DFT results

| Compound | Symmetry | Functional | Remark | ΔE_mix vs. I4/mmm Ta8Al and I4/mmm Ta8Ga [meV per atom] |
|---|---|---|---|---|
| Ta16AlGa | #12 | DFT-r2SCAN | doubtful: it includes the strain energy of another functional's geometry | 1.005 |